Calculated properties

crystal; space group; case; theory; remark; result
Sn6Ge5Si; P3m1; neutral Ge vacancy (site 2 of 5), 36-atom cell; HSEsol; -; density of states within about 0.4 eV of the Fermi level 0.173 states/eV per atom
NpAu2Si2; I4/mmm, tetragonal; point defect Au_{Si}⁰, supercell of 25 atoms; HSE06; -; "density of states within about 0.4 eV of the Fermi level 0.313 states/eV per atom; spin polarisation near the Fermi level 23.66 %; net spin moment of the cell 20.19 μB; largest spin moment on one atom 3.785 μB"
WAl; -; slab cut parallel to the (001) plane, ~12 Å thick ({100} of the parent cubic lattice), outermost Al replaced by Pt; r2SCAN; -; work function 5.07 eV
Ni3Cu; C2/m, monoclinic; point defect Pd_{Ni} (next to 4 Cu and 8 Ni), substituted fraction x = 1/27; PBEsol; -; "lattice constant a 8.207 Å; lattice constant b 2.472 Å; lattice constant c 4.291 Å; mean distance from the doped site to its 12 nearest neighbours 2.516 Å; change in volume per atom 1.285 %"
LiTaCoAl; F-43m, cubic; point defect V_{Al}⁰, 32-atom supercell, referenced to the pure elements; LDA; doubtful: it includes the strain energy of another functional's geometry; formation energy 4.81 eV
MnNi6In; P4/mmm, tetragonal; -; PBEsol; -; net magnetic moment 0.61 μB/atom
Sc2ZrGaN; P4/mmm; neutral Zr vacancy, 30-atom cell; r2SCAN; -; "mean outward shift of the defect site's first shell of neighbours 0.037 Å; largest shift of a host atom 0.300 Å"
Sr2Pd4GeAs3; C222, orthorhombic; point defect La_{Sr}, substituted fraction x = 1/6; r2SCAN+rVV10; -; density of states within about 0.4 eV of the Fermi level 0.481 states/eV per atom
Ti4TaV3Si8; Pmm2, orthorhombic; point defect Vac_{Ti}⁰ (site 3 of 4), 32-atom supercell, referenced to the pure elements; PBEsol; -; formation energy 2.03 eV
Zr4GaC2P; P-6m2; Hf substituting for Zr (site 2 of 2), 6.25% Hf; r2SCAN; -; "lattice constant a 3.404 Å; lattice constant c 13.07 Å; mean distance from the doped site to its 3 nearest neighbours 2.279 Å; change in volume per atom -0.241 %"
TaSn3S6Se2; -; neutral S vacancy (site 6 of 6) in a sheet, 36-atom cell; HSE06; doubtful; work function 5.21 eV
Zr3Pd3GeSi2; Imm2, orthorhombic; -; PBEsol+DMFT; -; "largest lasting moment of a d shell in the paramagnet 0.002 μB; largest instantaneous moment of a d shell 0.850 μB"
RbNaS; P4/nmm, tetragonal; (100) facet, t_film = 4.7 Å; r2SCAN; -; electron affinity 0.77 eV
Ba3CuIn; C2/m, monoclinic; (010) facet, t_film = 8.6 Å; vdW-DF-cx; doubtful: it includes the strain energy of another functional's geometry; surface energy 0.68 J/m2
Ti3N; R-3c, rhombohedral; (10-10) facet, t_film = 7.3 Å; r2SCAN; -; "mean distance to the nearest neighbour 1.992 Å; distance between the film's outermost nuclei 5.933 Å; shortest distance between two atoms 1.878 Å"
LaIrAl2; R3m, rhombohedral; (11-20) facet, t_film = 6.5 Å; HISS+SOC; -; density of states within about 0.2 eV of the Fermi level 0.537 states/eV per atom
Mg2Ag2In; P4/mbm, tetragonal; -; LDA; doubtful; density of states within about 0.4 eV of the Fermi level 0.268 states/eV per atom
Rh2Pt4In7Sn; Pm; -; vdW-DF2; doubtful: it includes the strain energy of another functional's geometry; formation energy -0.22 eV/atom
ZrNiBi; Cmcm, orthorhombic; -; r2SCAN+rVV10; -; volume 22.0 Å³/atom
Au12AgZn3; P4/mmm, tetragonal; point defect Ag_{i}⁰, 32-atom supercell, referenced to the pure elements; BEEF-vdW; doubtful: it includes the strain energy of another functional's geometry; formation energy 3.61 eV
SnGe; P-1, triclinic; point defect V_{Sn}⁰ (site 2 of 3), Ge-rich case, periodic cell with 24 atoms; revTPSS; doubtful: it includes the strain energy of another functional's geometry; formation energy 1.89 eV
Cu15In4; P4/mmm, tetragonal; -; MS0; -; density of states within about 0.4 eV of the Fermi level 0.306 states/eV per atom
Au4Ag5; I4/mmm, tetragonal; -; PET-OMat-S (machine-learned potential); -; "elastic constant C44 32.02 GPa; Poisson's ratio (Hill average) 0.402; longitudinal speed of sound in a polycrystal 3.168 km/s; transverse speed of sound in a polycrystal 1.282 km/s; elastic Debye temperature 165.5 K"
Ag4TaNb3O12; Im-3m; -; r2SCAN; doubtful: the cell and its end members may not have kept one structure; energy of mixing from AgTaO3 and AgNbO3 in the Pm-3m structure 0.242 meV/atom
Cs5AuAs2; R-3m, rhombohedral; (11-20) facet, t_film = 9.2 Å; HSE06; -; electron affinity 1.79 eV
TlFeBr4; Pnna, orthorhombic; (001) facet, t_film = 15.2 Å; HISS; not the ground state; net magnetic moment 0.83 μB/atom
In2Ga2PAs3; P-4m2; Pb substituting for Ga, 1 in 8; r2SCAN; -; "lattice constant a 4.166 Å; lattice constant c 11.79 Å; mean distance from the doped site to its 4 nearest neighbours 2.757 Å; change in volume per atom 2.830 %"
Ca2Cu3O5; Cmmm, orthorhombic; point defect Ag_{Ca}, substituted fraction x = 1/8; r2SCAN+D3(BJ); -; substitution energy 6.56 eV
Fe2Pd8Al; C2/m, monoclinic; (100) facet, t_film = 6.6 Å; GAM; doubtful: it includes the strain energy of another functional's geometry; surface energy 1.57 J/m2
CdSn3Se4; R-3m, rhombohedral; -; r2SCAN; -; volume 26.2 Å³/atom
A15 V3Co; -; point defect Au_{Co}, substituted fraction x = 1/8; vdW-DF3-opt2; -; density of states within about 0.4 eV of the Fermi level 1.167 states/eV per atom
Pd2AuZn; Fm-3m, cubic; -; HSE06; -; computed band gap 0.00 eV